First-principles data

Crystal, Symmetry, Method, Result
Bi3La8Te4Se, R-3m, r2SCAN+rVV10, real part of the relative permittivity at 633 nm 6.8; Im(ε) at 633 nm 5.3
SnIn3Au12, Pmm2, r²SCAN, average Bader volume of Au 19.5 Å3; average Bader volume of In 15.3 Å3; average Bader volume of Sn 17.3 Å3